When Mg on Ga's site in ZnInGaO4 (space group R3m) (ordered model, charge -1) is calculated with DFT-r2SCAN, the Mg off-site displacement Δr is 0.02 angstrom.
When a substitutional Mg impurity at the Ga site (Mg_Ga) in zincblende gallium(III) antimonide (charge -1) is calculated with DFT-r2SCAN, the Mg off-site displacement Δr is 0.00 angstrom.
We ran DFT-r2SCAN on a substitutional Mg impurity at the Si site (Mg_Si) in beta-trisilicon tetranitride (charge -2) and found that its Mg off-site displacement Δr is 0.07 angstrom.